{"formula": "B2NiTa", "case": "(001)-oriented slab, ~8 Å thick, outermost Ni replaced by Pd", "xc": "GGA-PBEsol", "work function φ [eV]": 5.14}
{"formula": "(1 1 1) L12 MnZn3 surface", "sg": "Pm-3m, no. 221", "case": "slab thickness = 8.8 Å", "xc": "optB86b-vdW", "remark": "not the ground state", "work function φ [eV]": 4.55}
{"formula": "LiAg", "case": "(110) film, about 13 Å thick, with Ti for the outermost Li", "xc": "r2SCAN meta-GGA", "remark": "doubtful", "work function φ [eV]": 4.37}
{"formula": "CaSi", "case": "(100) film, about 11 Å thick", "xc": "DFT-LDA", "work function φ [eV]": 3.66}
{"formula": "(0 1 0) orthorhombic Mo2NbTi surface", "sg": "Imm2, no. 44", "case": "slab thickness = 4.5 Å", "xc": "GGA-PBE", "work function φ [eV]": 4.32}
{"formula": "GaSb", "case": "(100) film, about 11 Å thick, with As for the outermost Sb", "xc": "rev-vdW-DF2", "work function φ [eV]": 4.87}
{"formula": "MoS6Se2SnW2", "case": "2D sheet", "xc": "r2SCAN meta-GGA", "remark": "doubtful", "work function φ [eV]": 5.71}
{"formula": "rock-salt LaSb", "sg": "Fm-3m", "case": "(001) surface, 16.4 Å film", "xc": "GGA-PBE", "work function φ [eV]": 3.83}